Simulation summary

We ran r2SCAN meta-GGA on Cl migration by the interstitial mechanism in Ti (space group P63/mmc) (at the highest saddle for diffusion in three dimensions, Cl next to 6 Ti, host Ti displaced off the lattice sites) (remark: rough, from a coarse k-mesh) and found that its relaxation volume is 20.1 Å³.
When the recoil ejection of HfF3 from the surface of fluorinated m-HfO2(001) (7.6 bridging F nm⁻²), further modified with 0.9 nm⁻² of O each replaced by 2 F (collective outward surface-normal recoil of 23.94 eV on HfF3 with its co-shared ligands, 4 Hf-O and 3 F-Hf substrate bonds, Hf 2.30 Å below the highest atom, 1.06 nm² cell, 0 K, one trajectory, ejecta = kicked atoms and ligands that came along, less those that separated) is calculated with r2SCAN molecular dynamics (remark: may be off, as the trajectory didn't conserve energy well), the rise of the departing fragment (at 109.7 fs) is 3.51 Å, the rise of the departing fragment (at 132.56 fs) is 4.04 Å, the rise of the departing fragment (at 155.92 fs) is 4.53 Å, the rise of the departing fragment (at 183.44 fs) is 5.02 Å, the rise of the departing fragment (at 214.03 fs) is 5.52 Å and the rise of the departing fragment (at 246.94 fs) is 6.05 Å.